Task: estimate the DFT (r2SCAN) result for RuSi in Pm-3m (under uniaxial tension along [221], all other stress components relaxed) (remark: past the first instability in r2SCAN).
Answer: minimum Ru–Si distance at maximum stress among atoms that are neighbors in the unstrained crystal 2.45 Å, length of the longest original Ru–Si bond at the stress maximum 3.11 Å, shortest interatomic distance d(Ru–Ru) at the highest stress for pairs that were neighbours before straining 2.99 Å, maximum Ru-Ru distance at maximum stress among pairs that are neighbors at zero strain 3.09 Å, shortest interatomic distance d(Si–Si) at the highest stress for pairs that were neighbours before straining 2.99 Å and maximum Si-Si distance at maximum stress among pairs that are neighbors at zero strain 3.09 Å